[PBE] CdSnZn₂O₄ [C2/m, No. 12], in the MgSnZn₂O₄ lattice: computed smallest direct gap = 1.256 eV
[r2SCAN] Li₆SbBi [P6̄m2, No. 187]: computed smallest direct gap = 1.791 eV